1. Si–Si scission by aqueous NH₄⁺/HF₂⁻ in SiH₂(OH)-SiH₃ (Si cluster model), reactants plus 3 explicit H2O, preformed etchant complex conc. 1 M, associative mechanism, alt. to lowest path found: DLPNO-CCSD(T)/CBS//B3LYP-D4 plus ωB97M-V/SMD solvation (remark: this method missed its lab check) Gibbs free energy barrier at 25 °C (largest rise from the reactants or any preceding minimum) 80.8 kJ/mol